When Ba2 O6 Pb1 Sn1 (space group C2/m) is calculated with PBEsol, the computed band gap E<sub>g</sub> is 0.51 eV. When B6 Nb1 Zr2 (space group P6/mmm) is calculated with r2SCAN, the D(E) averaged from about 0.2 eV below to about 0.2 eV above E<sub>F</sub> is 0.207 states/eV per atom. We ran PBEsol on CaNi2Zn2 (space group I4/mmm) and found that its formation enthalpy is -0.18 eV/atom. When Al1 Cd1 Ga1 Na2 O8 Zn3 (space group P1) is calculated with MACE-MPA-0 (machine-learned potential), the G<sub>Hill</sub> is 35.76 GPa, the isotropic Young's modulus in the Voigt–Reuss–Hill (VRH) scheme is 95.68 GPa, the Poisson's ratio (Voigt–Reuss–Hill average) is 0.338, the polycrystalline longitudinal sound velocity is 5.673 km s⁻¹, the S-wave velocity of the polycrystalline material is 2.807 km s⁻¹ and the Θ<sub>D</sub> (elastic) is 396.5 K. We ran vdW-DF2 on LiNO3 (space group R-3c) and found that its computed band gap E<sub>g</sub> is 2.73 eV. When Nb2 Sn1 Ti1 (space group P4<sub>2</sub>/mmc) is calculated with HSEsol, the computed band gap E<sub>g</sub> is 0.00 eV. We ran PBEsol on Ag2 P1 S3 (space group Imm2) and found that its mass density is 4.617 g/cm3, its nearest-neighbor distance averaged over all atoms is 2.247 Å, its a is 4.127 Å, its b-axis lattice constant is 11.01 Å, its cell length c is 5.428 Å and its mean distance d<sub>avg</sub> of the 4 nearest atoms from the P site is 2.169 Å. When Au1 Ca1 P1 Sr1 (space group F-43m) is calculated with HSE06, the computed minimum direct band gap is 1.002 eV. When BaSnF6 (space group R-3m) is calculated with PBEsol, the lowest optical phonon frequency at Γ (imaginary shown as negative) is -50.42 cm⁻¹. When ordered Ta<sub>0.5</sub>Nb<sub>0.5</sub>Au (space group P4/mmm) is calculated with HSE12s (remark: doubtful), the D(E) averaged from about 0.2 eV below to about 0.2 eV above E<sub>F</sub> is 0.507 states/eV per atom and the ⟨v<sub>F</sub>⟩ is 5.647 10⁵ m/s. When B1 Mg3 N3 (space group P4/mmm) is calculated with LDA (remark: doubtful: the gap is so narrow that the bands may be inverted), the electron effective mass is 0.27 m_0. When La3NOSe2 (space group C2/m) is calculated with PBEsol, the direction-averaged optical dielectric constant is 7.196 and the long-wavelength refractive index n<sub>∞</sub> averaged over polarisation directions is 2.683. We ran PET-OMat-S (machine-learned potential) on Co3 P4 Ru1 Y2 (space group C222) and found that its formation enthalpy is -1.02 eV/atom. We ran PBEsol on ordered In<sub>0.875</sub>Al<sub>0.125</sub>Sb (space group R3m) and found that its computed band gap E<sub>g</sub> is 0.00 eV. When Cu3 Si2 (space group R-3m) (+3.38% shear strain between [0001] and [1-100]) is calculated with r2SCAN, the lowest optical phonon frequency at Γ (imaginary shown as negative) is 77.66 cm⁻¹. When Ca2 Ru1 (space group Fm-3m) is calculated with r2SCAN, the lowest optical phonon frequency at Γ (imaginary shown as negative) is 136.8 cm⁻¹.